| formula | space group | system | method | remark | result |
|---|---|---|---|---|---|
| Ba3ZrRu2O9 | P63/mmc | Cr substituting for Ru, 1 in 4 | r2SCAN+rVV10 | - | density of states within about 0.4 eV of the Fermi level 0.232 states/eV per atom; spin polarisation near the Fermi level -9.74 %; net spin moment of the cell 2.048 μB; largest spin moment on one atom 2.217 μB |
| Y2Pd2In | - | (100)-cut slab, ≈8 Å thick, Pd → Ge substitution at the outermost Pd sites | hybrid DFT (HSE06) | - | computed band gap 0.00 eV |
| W2ReMoSn2 | Cmcm, No. 63 | - | DFT (r2SCAN) | - | density 13.32 g/cm³; mean distance to the nearest neighbour 2.731 Å; lattice constant a 4.482 Å; lattice constant b 22.01 Å; lattice constant c 4.483 Å; mean distance from Mo to its 13 nearest neighbours 2.921 Å |
| CaBi | P63/mmc, No. 194 | (10-10) face, d_slab = 16.8 Å | hybrid DFT (HSE06) | doubtful | density of states within about 0.2 eV of the Fermi level 0.170 states/eV per atom |
| InPb2I5 | Fmmm, No. 69 | - | hybrid DFT (HSE06) | - | computed widest gap near the Fermi level 2.467 eV; computed gap between filled and empty levels 2.467 eV |
| YbMnSb2 | P4/nmm | neutral Mn vacancy, 32-atom cell | LDA+U | doubtful; 4f moments left out | net spin moment of the cell 3.343 μB; largest spin moment on one atom 4.196 μB |
| Ta2NbMo3Co15Pt3 | P1, No. 1 | - | DFT (PBEsol) | - | volume 12.0 Å³ per atom |
| Hf2Al | I4/mcm | (100) surface, 10.1 Å film | hybrid DFT (HSE06) | - | density of states within about 0.2 eV of the Fermi level 0.610 states/eV per atom |
| YAuCuSi2 | I-4m2, No. 119 | (100) face, d_slab = 10.1 Å | hybrid DFT (HSE06) | - | density of states within about 0.2 eV of the Fermi level 0.276 states/eV per atom |
| gold(II) sulfate | I-4, No. 82 | - | BLYP | doubtful: the average over energy may be far from the value at the Fermi level itself, and can even change the other way | density of states within about 0.4 eV of the Fermi level 0.414 states/eV per atom |
| Zr4NiGe | I422, No. 97 | As(Ge), 1/4 substitution | DFT (r2SCAN) | - | density of states within about 0.4 eV of the Fermi level 1.030 states/eV per atom |
| Ba2PtSi | R3m | (11-20) surface, 8.6 Å film | BEEF-vdW | - | work function 2.60 eV |
| CrSnO4 | I-4m2, No. 119 | (100) face, d_slab = 3.8 Å | DFT (r2SCAN) | doubtful | computed band gap 0.51 eV |
| LaSb5O12 | R-3m | Sm substituting for La, 1 in 4 | DFT (r2SCAN) | - | substitution energy 1.29 eV |
| Ti2GaN | P63/mmc | Bi substituting for Ti, 1 in 16 | DFT (PBEsol) | - | density of states within about 0.4 eV of the Fermi level 0.467 states/eV per atom |
| Ti3CrN4 | Pmmm | W substituting for Ti (site 2 of 2), 1 in 12 | r2SCAN+rVV10 | doubtful | net spin moment of the cell 10.12 μB |
| Ag3VTe4 | Pmn21, No. 31 | I(Te) (site 3 of 3), 1/16 substitution | BEEF-vdW | - | net spin moment of the cell 1 μB; largest spin moment on one atom 1.405 μB |
| nickel perrhenate | P-3m1, No. 164 | - | hybrid DFT (HSE06) | - | largest spin moment on one atom 1.749 μB |
| ZrSi2C3 | Pmm2, No. 25 | neutral V(C) (site 4 of 4), 48-atom cell, chemical potentials of the pure elements | MACE-MPA-0 (machine-learned potential) | - | defect formation energy 1.89 eV |
| RbKS | Pnma, No. 62 | As(S), 1/8 substitution | r2SCAN+rVV10 | - | net spin moment of the cell 1 μB; largest spin moment on one atom 0.656 μB |
| Ca2NH | Fd-3m | - | DSH | - | computed band gap 2.92 eV |
| CaTaGe | P4/nmm, No. 129 | - | optPBE-vdW | - | density of states within about 0.2 eV of the Fermi level 0.513 states/eV per atom |
| Cs5F4Cl | C2/m, No. 12 | - | DFT (PBEsol) | - | shear modulus (Hill average) 8.54 GPa; Young's modulus (Hill average) 22.25 GPa; Poisson's ratio (Hill average) 0.302; longitudinal speed of sound in a polycrystal 2.611 km/s; transverse speed of sound in a polycrystal 1.389 km/s |
| SrCaAuAg | - | (110)-cut slab, ≈8 Å thick, Ag → Zn substitution at the outermost Ag sites | DFT (r2SCAN) | - | density of states within about 0.2 eV of the Fermi level 0.836 states/eV per atom |
| Al4PSb3 | Cm, No. 8 | - | rMS-RPBEl | - | computed band gap 0.72 eV |
| Ga3BN2As2 | Cm | neutral Ga vacancy (site 3 of 3), 32-atom cell, from the pure elements | OFR2 | doubtful: it includes the strain energy of another functional's geometry | defect formation energy 1.05 eV |
| YScFe2CGe2 | Cm, No. 8 | - | HSE03 | - | density of states within about 0.2 eV of the Fermi level 0.424 states/eV per atom |
| TaIrSi | Pnma, No. 62 | (001) face, d_slab = 10.9 Å | DFT (r2SCAN) | - | density of states within about 0.2 eV of the Fermi level 0.602 states/eV per atom |
| HfZrV2S8 | C2/m, No. 12 | - | DFT (LDA) | - | net moment 0.16 μB per atom |
| KAu2PSe4 | I222, No. 23 | Si(P), 1/4 substitution | DFT (r2SCAN) | - | computed widest gap near the Fermi level 0.856 eV; computed gap between filled and empty levels 0.000 eV |
| TiCuGeSi | P4/nmm, No. 129 | (100) face, d_slab = 9.0 Å | r2SCAN+rVV10 | - | work function 4.69 eV |
| Ta3Cr8Ga | P3m1, No. 156 | - | DFT (r2SCAN) | - | lattice constant a 4.830 Å; lattice constant c 7.943 Å |